orthorhombic tridymite (SiO2) (space group C2221), +1.5% biaxial strain in the (001) plane, other dimensions held by non-SCC DFTB (tight binding) -> ΔE vs. the undeformed cell 1.478 meV per atom, mean in-plane normal stress in the tension-positive convention 1.144 GPa
WN (space group F-43m) by WC -> calculated band gap 0.00 eV
WMo3S8 (space group Pmm2) by r2SCAN+rVV10 -> atomic volume 18.1 Å³/atom
GST124, free-standing 2D crystal by PBEsol -> average electron effective mass 0.09 mₑ
Ge3Si3N8 (space group Imm2) by PBE -> lattice parameter a 5.681 Å, length of lattice vector b 5.705 Å, lattice parameter c 8.054 Å, volumetric mass density 5.270 g/cm3, ⟨dNN⟩ 1.870 Å, minimum distance from N to its nearest neighbors 1.805 Å
ScTlSe2 (space group R-3m), uniaxial strain ε = -1.2% along [0001] by PBEsol -> ΔE vs. the undeformed cell 0.842 meV per atom, applied uniaxial stress (σ > 0 for tension) -0.864 GPa
BaAuAs (space group P6_3/mmc), constrained to the BaAgAs lattice by SCAN -> calculated band gap 0.00 eV
Sc4Mn2Ni2Ge3 (space group Cmcm) by PBE -> largest atomic spin magnetic moment 2.760 μ_B
Be2Cd3S4Te (space group I-4m2) by HSE06 -> calculated minimum direct band gap 1.793 eV
ZrIn3N4 (space group Pm-3m) by MACE-MPA-0 (machine-learned potential) -> lowest optical-branch frequency at the BZ center (negative for an imaginary mode) 79.09 cm⁻¹
CuZn2Mn9O16 (space group C2) by PBE+U -> net magnetic moment μ 0.14 Bohr magnetons per atom
palladium monogermanide (space group F-43m) by PW91 -> mean density of states in a window of roughly ±0.2 eV centred on EF 0.485 states/eV per atom, mean carrier speed at the Fermi energy 8.774 10⁵ m/s